compound & system & theory & remark & result \\
\hline
breakdown of CCHCHCCCHCHC already adsorbed on iridium (100) into CHCHCCCHCHC* and adsorbed C & - & optB88-vdW//rev-vdW-DF2 & the same calculation in rev-vdW-DF2 missed its lab check & transition-state energy relative to the adsorbed reactant 1.48 eV \\
reaction Hf(N(CH3)2)3(NH3)(Cp)* → Hf(N(CH3)2)2(NH3)(Cp)* + N(CH3)2* on Hf/N-terminated HfN(100) & - & optB88-vdW//rev-vdW-DF2 & the same calculation in rev-vdW-DF2 missed its lab check & transition-state energy relative to the adsorbed reactant 0.71 eV \\
reaction AlH3(N(CH3)3)* → AlH2(N(CH3)3)* + H* on Al-terminated Al3Ti(110) precovered with 7.1 CH3 per nm² & 1.4 nm² surface supercell & optB88-vdW//rev-vdW-DF2 & the same calculation in rev-vdW-DF2 missed its lab check on clean surfaces' barriers; an adsorbed state may be short-lived; the layer has a lower arrangement that the search missed; the layer rearranges into a higher form than its reference, and a lower one may exist; the search may have missed a lower arrangement of the layer; the layer is metastable & transition-state energy relative to the adsorbed reactant 0.36 eV \\
decomposition of adsorbed SiBr$_2$Cl to adsorbed SiBrCl and adsorbed Br on silicon-terminated HfSi(210) (indexed with b < c < a) & - & r2SCAN+rVV10//rev-vdW-DF2 & the same calculation in rev-vdW-DF2 missed its lab check & transition-state energy relative to the adsorbed reactant 0.09 eV \\
the reaction Mo(CH3NCH2)(N(CH3)2)* → Mo(N(CH3)2)* + CH3NCH2* on Mo/Si-terminated tetragonal MoSi2(110) & - & optB88-vdW//rev-vdW-DF2 & the same calculation in rev-vdW-DF2 missed its lab check; the saddle has no imaginary mode on a rigid slab; a much lower path may exist & transition-state energy relative to the adsorbed reactant 1.46 eV \\
reaction Ni(EtCp)* → Ni(cyclo[C(CHCH3)CHCHCHCH])* + H* on Al-terminated NiAl(100) & - & RPBE//rev-vdW-DF2 & - & transition-state energy relative to the adsorbed reactant 1.22 eV \\
reaction Rh(EtCp)(chd)* → Rh(chd)* + (EtCp)* on Rh(211) precovered with 7.3 CO per nm² & 1.78 nm² cell, chd: 1,3-cyclohexadiene & r2SCAN+rVV10//rev-vdW-DF2 & the same calculation in rev-vdW-DF2 missed its lab check on clean surfaces' barriers; the barrier may be far too high, as the path may not begin at the reactant's lowest pose; a lower path may have been missed; the slab's lower magnetic state isn't used & transition-state energy relative to the adsorbed reactant 1.39 eV; apparent activation energy relative to the gas-phase reactant -1.84 eV \\
Al(C$_2$H$_5$)$_3$F* → Al(C$_2$H$_5$)$_3$* + F* on Al/Ru-terminated RuAl(110) & - & RPBE//rev-vdW-DF2 & a bond is so stretched that an adsorbate may be little more than its pieces & transition-state energy relative to the adsorbed reactant 0.21 eV \\